- Rb3SmY2S6 in #12: r2SCAN+rVV10 E_form -2.17 eV/atom